Calculated properties

crystal & space group & case & functional & E$_{surf}$ [J/m2] \\
\hline
Pt$_5$Y (21$\bar{3}$1) & P6/mmm & - & DFT-r2SCAN & 1.64 \\
NiCoZr (110) & Imma & - & DFT-r2SCAN & 2.15 \\
Ga$_3$ZnTh$_2$ (101) & Fmmm & - & r2SCAN+rVV10 & 1.77 \\
Zr6Sb2N & C2/m & (11-1) surface & DFT-r2SCAN & 1.70 \\
Ba$_3$Ge$_2$B$_6$O$_{16}$ (010) & P$\bar{1}$ & - & DFT-r2SCAN & 0.74 \\
palladium(II) selenide (PdSe) & P4$_2$/m & (111) facet & r2SCAN+rVV10 & 0.96 \\
B20 NiSi & P213 & (110) surface, no spin & DFT-r2SCAN & 1.03 \\
TbAg4Cd & F-43m & (311) surface & DFT-r2SCAN & 1.09 \\